Al-site Ga near the a-Al2O3/a-InGaZnO4 interface, 1.3 Å from interface 2 in a-Al2O3, coordinated by 4 O by DFT-r2SCAN (remark: one site in one model; shallow levels aren't counted) => stable charge across the gap of amorphous InGaZnO4 0.00 e
Ga-site Sn near the a-HfO2/a-InGaZnO4 interface, 1.2 Å into the a-InGaZnO4 from interface 1 by DFT-r2SCAN (remark: one site in one model; shallow levels aren't counted; includes a wider rearrangement of the stack) => stable charge across the gap of amorphous InGaZnO4 1 e
O vacancy near the amorphous SiO2/amorphous InGaZnO4 interface (model 2), 5.7 Å into the a-SiO2 from interface 2 by HISS (remark: one site in one model; shallow levels aren't counted; includes a wider rearrangement of the stack) => stable charge across the gap of amorphous InGaZnO4 2 e